Simulation summary

r2SCAN run on PtTa (P4/nmm), Co atom occupying a Pt lattice site, substituted fraction x = 1/16 finished: substitution energy = 1.48 eV